We ran r2SCAN on Ca4In3 (R-3) and found that its 11 component of the elastic stiffness tensor in Voigt notation is 69.1 GPa, its 12 component of the elastic stiffness tensor in Voigt notation is 21.2 GPa, its 13 component of the elastic stiffness tensor in Voigt notation is 14.1 GPa, its 33 component of the elastic stiffness tensor in Voigt notation is 74.8 GPa, its 44 component of the elastic stiffness tensor in Voigt notation is 20.0 GPa and its 14 component of the elastic stiffness tensor in Voigt notation is -3.6 GPa.

We ran r2SCAN+U on titanium monoxide (P1) and found that its 11 component of the elastic stiffness tensor in Voigt notation is 315 GPa, its 12 component of the elastic stiffness tensor in Voigt notation is 96.4 GPa, its 13 component of the elastic stiffness tensor in Voigt notation is 60.2 GPa, its 22 component of the elastic stiffness tensor in Voigt notation is 308 GPa, its 23 component of the elastic stiffness tensor in Voigt notation is 84.5 GPa and its 33 component of the elastic stiffness tensor in Voigt notation is 309 GPa.

When Ca₂NbVO₆ (P2₁/c) is calculated with r2SCAN+U, the 44 component of the elastic stiffness tensor in Voigt notation is 108 GPa, the 55 component of the elastic stiffness tensor in Voigt notation is 88.2 GPa, the 66 component of the elastic stiffness tensor in Voigt notation is 101 GPa, the 15 component of the elastic stiffness tensor in Voigt notation is 5.4 GPa, the 25 component of the elastic stiffness tensor in Voigt notation is 0.4 GPa and the 35 component of the elastic stiffness tensor in Voigt notation is 3.0 GPa.

We ran r2SCAN+rVV10 on KSmGeSe₄ (P2₁) and found that its 46 component of the elastic stiffness tensor in Voigt notation is 0.6 GPa.

We ran r2SCAN on InAsO3 (R3m) and found that its 11 component of the elastic stiffness tensor in Voigt notation is 169 GPa, its 12 component of the elastic stiffness tensor in Voigt notation is 112 GPa, its 13 component of the elastic stiffness tensor in Voigt notation is 52.7 GPa, its 33 component of the elastic stiffness tensor in Voigt notation is 95.1 GPa, its 44 component of the elastic stiffness tensor in Voigt notation is 17.1 GPa and its 14 component of the elastic stiffness tensor in Voigt notation is 0.9 GPa.

We ran r2SCAN on Zr₂GaGe₃ (Amm2) and found that its 44 component of the elastic stiffness tensor in Voigt notation is 88.3 GPa, its 55 component of the elastic stiffness tensor in Voigt notation is 81.7 GPa and its 66 component of the elastic stiffness tensor in Voigt notation is 118 GPa.

We ran r2SCAN on MgAu₈Ga₂ (P-1) and found that its 44 component of the elastic stiffness tensor in Voigt notation is 33.0 GPa, its 55 component of the elastic stiffness tensor in Voigt notation is 30.4 GPa, its 66 component of the elastic stiffness tensor in Voigt notation is 31.8 GPa, its 14 component of the elastic stiffness tensor in Voigt notation is 2.2 GPa, its 15 component of the elastic stiffness tensor in Voigt notation is -2.3 GPa and its 16 component of the elastic stiffness tensor in Voigt notation is 8.7 GPa.

When Y₂Sc₂In₂O (I4/mmm) is calculated with r2SCAN, the 11 component of the elastic stiffness tensor in Voigt notation is 150 GPa, the 12 component of the elastic stiffness tensor in Voigt notation is 60.9 GPa, the 13 component of the elastic stiffness tensor in Voigt notation is 36.6 GPa, the 33 component of the elastic stiffness tensor in Voigt notation is 140 GPa, the 44 component of the elastic stiffness tensor in Voigt notation is 39.4 GPa and the 66 component of the elastic stiffness tensor in Voigt notation is 85.9 GPa.

We ran r2SCAN on ScPd₅Al₂ (I4/mmm) and found that its 11 component of the elastic stiffness tensor in Voigt notation is 237 GPa, its 12 component of the elastic stiffness tensor in Voigt notation is 124 GPa, its 13 component of the elastic stiffness tensor in Voigt notation is 128 GPa, its 33 component of the elastic stiffness tensor in Voigt notation is 228 GPa, its 44 component of the elastic stiffness tensor in Voigt notation is 92.8 GPa and its 66 component of the elastic stiffness tensor in Voigt notation is 83.4 GPa.

We ran r2SCAN on Y₂Ni₂Zn (Immm) and found that its 44 component of the elastic stiffness tensor in Voigt notation is 20.7 GPa, its 55 component of the elastic stiffness tensor in Voigt notation is 33.4 GPa and its 66 component of the elastic stiffness tensor in Voigt notation is 52.7 GPa.

When IrPS (P2₁3) is calculated with r2SCAN, the 11 component of the elastic stiffness tensor in Voigt notation is 459 GPa, the 12 component of the elastic stiffness tensor in Voigt notation is 77.3 GPa and the 44 component of the elastic stiffness tensor in Voigt notation is 113 GPa.

We ran r2SCAN+rVV10 on C₂H₇GdO₈S (P-1) and found that its 11 component of the elastic stiffness tensor in Voigt notation is 123 GPa, its 12 component of the elastic stiffness tensor in Voigt notation is 25.5 GPa, its 13 component of the elastic stiffness tensor in Voigt notation is 42.7 GPa, its 22 component of the elastic stiffness tensor in Voigt notation is 107 GPa, its 23 component of the elastic stiffness tensor in Voigt notation is 28.7 GPa and its 33 component of the elastic stiffness tensor in Voigt notation is 70.3 GPa.

We ran r2SCAN on Sr₂NbN₃ (Cmc2₁) and found that its 44 component of the elastic stiffness tensor in Voigt notation is 53.7 GPa, its 55 component of the elastic stiffness tensor in Voigt notation is 46.7 GPa and its 66 component of the elastic stiffness tensor in Voigt notation is 18.2 GPa.

We ran r2SCAN+rVV10 on C8H10KNO6S (P-1) and found that its 44 component of the elastic stiffness tensor in Voigt notation is 4.9 GPa, its 55 component of the elastic stiffness tensor in Voigt notation is 9.3 GPa, its 66 component of the elastic stiffness tensor in Voigt notation is 5.2 GPa, its 14 component of the elastic stiffness tensor in Voigt notation is 2.5 GPa, its 15 component of the elastic stiffness tensor in Voigt notation is 1.7 GPa and its 16 component of the elastic stiffness tensor in Voigt notation is -0.5 GPa.

We ran r2SCAN on ScMgNi₄ (F-43m) and found that its 11 component of the elastic stiffness tensor in Voigt notation is 227 GPa, its 12 component of the elastic stiffness tensor in Voigt notation is 111 GPa and its 44 component of the elastic stiffness tensor in Voigt notation is 85.5 GPa.

We ran r2SCAN on NaLa2IrO6 (P21/c) and found that its 46 component of the elastic stiffness tensor in Voigt notation is -1.3 GPa.

When Na4FeO3 (Cc) is calculated with r2SCAN+U, the 11 component of the elastic stiffness tensor in Voigt notation is 79.3 GPa, the 12 component of the elastic stiffness tensor in Voigt notation is 40.1 GPa, the 13 component of the elastic stiffness tensor in Voigt notation is 35.3 GPa, the 22 component of the elastic stiffness tensor in Voigt notation is 93.5 GPa, the 23 component of the elastic stiffness tensor in Voigt notation is 33.0 GPa and the 33 component of the elastic stiffness tensor in Voigt notation is 76.2 GPa.

We ran r2SCAN on SrCaYBiO6 (P-1) and found that its 24 component of the elastic stiffness tensor in Voigt notation is 2.4 GPa, its 25 component of the elastic stiffness tensor in Voigt notation is 5.8 GPa, its 26 component of the elastic stiffness tensor in Voigt notation is 2.9 GPa, its 34 component of the elastic stiffness tensor in Voigt notation is 3.2 GPa, its 35 component of the elastic stiffness tensor in Voigt notation is -6.7 GPa and its 36 component of the elastic stiffness tensor in Voigt notation is 2.2 GPa.

When KAlH₄P₄O₁₄ (P-1) is calculated with r2SCAN+rVV10, the 44 component of the elastic stiffness tensor in Voigt notation is 38.3 GPa, the 55 component of the elastic stiffness tensor in Voigt notation is 45.6 GPa, the 66 component of the elastic stiffness tensor in Voigt notation is 26.4 GPa, the 14 component of the elastic stiffness tensor in Voigt notation is 4.4 GPa, the 15 component of the elastic stiffness tensor in Voigt notation is -13.6 GPa and the 16 component of the elastic stiffness tensor in Voigt notation is -7.7 GPa.

We ran r2SCAN+rVV10 on C₁₂H₁₃BrO₃ (P2₁) and found that its 44 component of the elastic stiffness tensor in Voigt notation is 12.9 GPa, its 55 component of the elastic stiffness tensor in Voigt notation is 6.5 GPa, its 66 component of the elastic stiffness tensor in Voigt notation is 11.8 GPa, its 15 component of the elastic stiffness tensor in Voigt notation is 0.3 GPa, its 25 component of the elastic stiffness tensor in Voigt notation is 3.4 GPa and its 35 component of the elastic stiffness tensor in Voigt notation is -0.3 GPa.

We ran r2SCAN on LaPt₂Au₃ (Imm2) and found that its 11 component of the elastic stiffness tensor in Voigt notation is 214 GPa, its 12 component of the elastic stiffness tensor in Voigt notation is 98.0 GPa, its 13 component of the elastic stiffness tensor in Voigt notation is 135 GPa, its 22 component of the elastic stiffness tensor in Voigt notation is 220 GPa, its 23 component of the elastic stiffness tensor in Voigt notation is 116 GPa and its 33 component of the elastic stiffness tensor in Voigt notation is 198 GPa.

We ran r2SCAN+U on AgV₂(PO₄)(P₂O₇) (C2/c) and found that its 46 component of the elastic stiffness tensor in Voigt notation is -16.7 GPa.

We ran r2SCAN on MgCd₇O₈ (P3m1) and found that its 11 component of the elastic stiffness tensor in Voigt notation is 143 GPa, its 12 component of the elastic stiffness tensor in Voigt notation is 106 GPa, its 13 component of the elastic stiffness tensor in Voigt notation is 93.4 GPa, its 33 component of the elastic stiffness tensor in Voigt notation is 109 GPa, its 44 component of the elastic stiffness tensor in Voigt notation is 21.8 GPa and its 14 component of the elastic stiffness tensor in Voigt notation is -0.4 GPa.

We ran r2SCAN on MnFe₂ (C2/m) and found that its 11 component of the elastic stiffness tensor in Voigt notation is 183 GPa, its 12 component of the elastic stiffness tensor in Voigt notation is 93.5 GPa, its 13 component of the elastic stiffness tensor in Voigt notation is 68.7 GPa, its 22 component of the elastic stiffness tensor in Voigt notation is 129 GPa, its 23 component of the elastic stiffness tensor in Voigt notation is 102 GPa and its 33 component of the elastic stiffness tensor in Voigt notation is 168 GPa.

When InGeTe3 (R-3) is calculated with r2SCAN+rVV10, the 15 component of the elastic stiffness tensor in Voigt notation is -1.5 GPa.

When gallium niobate (Pnc2) is calculated with r2SCAN, the 11 component of the elastic stiffness tensor in Voigt notation is 351 GPa, the 12 component of the elastic stiffness tensor in Voigt notation is 165 GPa, the 13 component of the elastic stiffness tensor in Voigt notation is 108 GPa, the 22 component of the elastic stiffness tensor in Voigt notation is 346 GPa, the 23 component of the elastic stiffness tensor in Voigt notation is 160 GPa and the 33 component of the elastic stiffness tensor in Voigt notation is 267 GPa.

We ran r2SCAN+rVV10 on C20H12FeN8Pt (P-1) and found that its 45 component of the elastic stiffness tensor in Voigt notation is -0.9 GPa, its 46 component of the elastic stiffness tensor in Voigt notation is 3.1 GPa and its 56 component of the elastic stiffness tensor in Voigt notation is -1.4 GPa.

When nickel phosphorus trisulfide (R-3) is calculated with r2SCAN+rVV10, the 15 component of the elastic stiffness tensor in Voigt notation is -3.0 GPa.

We ran r2SCAN+rVV10 on ZrP₂O₆F₂ (P-3m1) and found that its 11 component of the elastic stiffness tensor in Voigt notation is 171 GPa, its 12 component of the elastic stiffness tensor in Voigt notation is 48.3 GPa, its 13 component of the elastic stiffness tensor in Voigt notation is 17.7 GPa, its 33 component of the elastic stiffness tensor in Voigt notation is 16.5 GPa, its 44 component of the elastic stiffness tensor in Voigt notation is 28.4 GPa and its 14 component of the elastic stiffness tensor in Voigt notation is -14.6 GPa.

We ran r2SCAN on VZn (Cmme) and found that its 11 component of the elastic stiffness tensor in Voigt notation is 218 GPa, its 12 component of the elastic stiffness tensor in Voigt notation is 139 GPa, its 13 component of the elastic stiffness tensor in Voigt notation is 108 GPa, its 22 component of the elastic stiffness tensor in Voigt notation is 236 GPa, its 23 component of the elastic stiffness tensor in Voigt notation is 52.9 GPa and its 33 component of the elastic stiffness tensor in Voigt notation is 261 GPa.

We ran r2SCAN+rVV10 on C₁₁H₁₄OS (P-1) and found that its 11 component of the elastic stiffness tensor in Voigt notation is 22.4 GPa, its 12 component of the elastic stiffness tensor in Voigt notation is 1.2 GPa, its 13 component of the elastic stiffness tensor in Voigt notation is 6.7 GPa, its 22 component of the elastic stiffness tensor in Voigt notation is 29.0 GPa, its 23 component of the elastic stiffness tensor in Voigt notation is 2.9 GPa and its 33 component of the elastic stiffness tensor in Voigt notation is 30.4 GPa.

When olivine MgCoSiO₄ is calculated with r2SCAN+U, the 11 component of the elastic stiffness tensor in Voigt notation is 196 GPa, the 12 component of the elastic stiffness tensor in Voigt notation is 93.5 GPa, the 13 component of the elastic stiffness tensor in Voigt notation is 83.8 GPa, the 22 component of the elastic stiffness tensor in Voigt notation is 249 GPa, the 23 component of the elastic stiffness tensor in Voigt notation is 86.6 GPa and the 33 component of the elastic stiffness tensor in Voigt notation is 317 GPa.